DFT results

Crystal  Method  Conduction-band offset (second layer minus the first layer) [eV]  Calculated E_g(first layer) [eV]
AlGaN (Al fraction 0.375)/InAlN (In fraction 0.1875) heterostructure, coherently strained to (0001)-oriented In₀.₁₈₇₅Al₀.₈₁₂₅N  HSE06 + SOC  -0.106  3.871